Simulation summary

α-CaF₂ (111)/orthorhombic BaPdS₂ (010) stack | r2SCAN+rVV10 | work of separation: 0.409 J/m² | shortest distance across: 2.54 Å | interface dipole: 0.312 eV